First-principles data

[r2SCAN+rVV10] pristine α-Al2O3(0001), surface Al atom (bonded to 3 O and H; 0.2 Å above the adsorbate-free surface's top heavy atom) beside reacted SiHMe3 (split into C2H7Si (on Al and O) and CH3 (on Al)), adsorption density 0.73 nm⁻² (remark: other products may be lower): length of the shortest aluminum–oxygen bond = 1.70 Å, length of the longest aluminum–oxygen bond = 1.72 Å, internuclear distance of the aluminum-hydrogen bond = 1.78 Å